Simulation summary

| crystal | symmetry | theory | unscreened plasma energy of free electrons [eV] | least unscreened plasma energy over polarisations [eV] | lowest plasmon [eV] | interband onset [eV] | sunlight absorbed by an opaque piece [%] | daylight through a 10 nm film [%] |
|---|---|---|---|---|---|---|---|---|
| orthorhombic Ag₂AsBaTe₄ | No. 23 | r2SCAN+rVV10 | 2.17 | 1.97 | 12.85 | 0.45 | 65 | 42 |